DFT results

NiIrCa₂ (R3m) (keeping the Sr₂IrNi lattice) was studied in HSE06+D3(BJ), where its N(E) within ~0.2 eV of EF equals 0.570 states/eV per atom and its average vF equals 4.418 10⁵ m/s.
B19 PtV (uniaxial strain ε = +1.5% along [001]) was studied in LAK, where its N(E) within ~0.2 eV of EF equals 1.012 states/eV per atom, its average vF equals 3.152 10⁵ m/s, its E(ε) − E(0) equals 3.041 meV atom⁻¹ and its stress along the uniaxial loading direction (positive for tension) equals 4.901 GPa.